Computed values

[HISS] N_2O≡Si• dangling bond with added Br, near the Si4O5N2/Si(001) interface, 1.9 Å deep in a-Si4O5N2, measured from interface 1 (remark: one site in one model; the site was built around H, so may be tight; a lower structure may be missing; not checked against measurements): binding energy of Br relative to a free Br atom (positive if bound), charge state 0 before and after binding = 3.61 eV, binding energy Eb with respect to a free Br atom (EF at the Si VBM, Eb > 0 if bound) = 2.32 eV, energy required to remove Br as a free atom with EF at the center of the Si bandgap = 3.02 eV, Br binding energy with respect to the isolated atom, Fermi energy at the conduction-band edge of Si (positive if binding is favourable) = 3.61 eV
[r2SCAN] TiB2 in P6/mmm, osmium atom occupying a titanium lattice site: partial charge on osmium from Bader analysis = 0.17 e, magnetic moment on the Os atom = 0 μ_B, defect relaxation volume = -0.5 Å³, shortest Os-B interatomic distance = 2.39 Å, shortest Os-Ti interatomic distance = 3.03 Å
[r²SCAN+rVV10] an O vacancy near the interface of amorphous SiO2 on monolayer MoS2, 4.0 Å into the amorphous SiO2 from interface 2, at a site bonded to 2 Si (remark: one site in one model; shallow levels aren't counted): most stable charge state from VBM to CBM of ML MoS2 = 0.00 e
[r²SCAN on HSE06 geometries] baddeleyite-type HfO2, rhodium interstitial, charge +2, spin 1/2, about Ci symmetry, nucleus: O with 1 Rh at 2.00 Å and 3 Hf at 2.13 to 2.21 Å, 2.0 Å from the atom with the most spin, mean of 2 alike (remark: in a test radical the isotropic part was over 25% off the all-electron value): isotropic hyperfine parameter a for ¹⁷O = -4.29 MHz, uniaxial hyperfine constant b of the oxygen-17 nucleus (A∥ = a + 2b) = -3.68 MHz